Simulation summary

## tetragonal NiHfAsO6 [P42nm, no. 102]
r2SCAN+U results
absolute value of the nuclear quadrupole coupling constant of hafnium: 1407 MHz
highest zero-field quadrupole resonance frequency of the Hf nuclei: 301 MHz
electric field gradient V_zz at As: 4.61 ×10²¹ V/m²
arsenic electric field gradient (EFG) asymmetry parameter: 0.75
absolute value of the nuclear quadrupole coupling constant of arsenic: 34.7 MHz
highest zero-field quadrupole resonance frequency of the As nuclei: 18.9 MHz